triclinic KAsIF3 (P-1, no. 2) by r²SCAN → nearest neighbours (As–F) 1.77 Å, nearest neighbours (K–F) 2.73 Å, nearest neighbours (As–I) 3.23 Å
triclinic C17H16N2O3 (P-1, no. 2) by r2SCAN+rVV10 → nearest neighbours (H–N) 1.01 Å, nearest neighbours (C–H) 1.08 Å, nearest neighbours (O–N) 1.23 Å, nearest neighbours (C–C) 1.38 Å, nearest neighbours (C–N) 1.38 Å, nearest neighbours (C–O) 1.43 Å
orthorhombic PdAgZn4 (Cmmm, no. 65) by r²SCAN → mean Bader basin volume (Pd) 17.9 Å³, mean Bader basin volume (Ag) 16.9 Å³, mean Bader basin volume (Zn) 12.9 Å³
Sc4Ru3Sn (R-3m) by r²SCAN → volume 17.6 Å³/atom
tetragonal LaNiB4 (I4/mmm, no. 139) by r²SCAN → volume 10.9 Å³/atom
triclinic Mn6Ga29 (P-1, no. 2) by r²SCAN → volume 16.6 Å³/atom
tetragonal MgAs4 (P4_12_12, no. 92) by r²SCAN → mean Bader basin volume (Mg) 6.7 Å³, mean Bader basin volume (As) 27.7 Å³
tetragonal Na2WF6 (P4_2/mnm, no. 136) by r2SCAN+U shifted to the HSE06 gap → refractive index at long wavelengths 1.48, electronic permittivity 2.20, refractive index at 589 nm 1.50, birefringence at long wavelengths 0.012, birefringence at 589 nm 0.015, onset of direct absorption at 1 per μm 6.06 eV
K2PdP2 (Cmcm) by r2SCAN+rVV10 → mean electron effective mass 1.50 m_e
tetragonal TiW2Ir9 (P4/mmm, no. 123) by r²SCAN → colour CIELAB (L*) 84, colour CIELAB (a*) -1, colour CIELAB (b*) 0.00, colour CIELAB (C*) 1
tetragonal YbCo2Si2 (I4/mmm, no. 139) by r²SCAN → plasma frequency 3.68 eV, rms Fermi velocity 2.86 ×10⁵ m/s, resistivity times mean free path 14.3 ×10⁻¹⁶ Ω m², lowest plasma frequency 3.15 eV, highest plasma frequency 4.56 eV, resistivity times mean free path along best axis 9.99 ×10⁻¹⁶ Ω m²
tetragonal TiTa4Nb4 (I4/mmm, no. 139) by r²SCAN → resistivity times mean free path along worst axis 9.92 ×10⁻¹⁶ Ω m²
tetragonal La4Ag2O (I4/mmm, no. 139) by r²SCAN (remark: metallic, and in good metals electrons carry most of the heat) → bulk over shear modulus 3.22, longitudinal sound speed 3.59 km/s, transverse sound speed 1.68 km/s, mean sound speed 1.89 km/s, Debye temperature 187 K, minimum lattice thermal conductivity 0.42 W/(m K)
orthorhombic Y3Mn2Sn7 (Cmmm, no. 65) by r²SCAN → field gradient Vzz (Mn) 1.71 ×10²¹ V/m², field gradient's asymmetry (Mn) 0.39, quadrupole coupling size (Mn) 13.6 MHz, highest NQR line (Mn) 3.98 MHz
Ba2Pd3Zn5 (Ibam) by r²SCAN → width of hyperbolic range 0.00 eV, mean interband ε2 from 800 to 2500 nm 35
monoclinic PdAu2Bi6 (P2_1/c, no. 14) by r2SCAN+rVV10 → resistivity times mean free path along worst axis 23.3 ×10⁻¹⁶ Ω m²